{"formula": "niobium- and nitrogen-doped tetragonal ZrO2 (space group P42/nmc) with Nb on 6.25% of the cation sites and N on 3.12% of the anion sites", "case": "no applied stress, one SQS realization with cell contents Zr30Nb2O62N2", "xc": "r2SCAN+rVV10", "average Bader charge of Nb [e]": 2.73, "average Bader charge of Zr [e]": 2.69, "average Bader charge of O [e]": -1.34, "average Bader charge of N [e]": -1.55}
{"formula": "antipolar Pbca polymorph of Hf0.5Zr0.5O2 containing 12.5% niobium in its cation sublattice and 6.25% nitrogen in its anion sublattice", "case": "no applied stress, one SQS realization with cell contents Hf14Zr14Nb4O60N4", "xc": "r2SCAN+rVV10", "average Bader charge of Nb [e]": 2.77, "average Bader charge of Hf [e]": 2.72, "average Bader charge of Zr [e]": 2.67, "average Bader charge of N [e]": -1.55, "average Bader charge of O [e]": -1.34}